NaLiBa2Ca4N2 (space group Amm2)
functional: r2SCAN
remark: doubtful: it includes the strain energy of another functional's geometry
mixing enthalpy with respect to P-6m2 NaLiBa6N2 and P-6m2 NaLiCa6N2: 16.52 meV/atom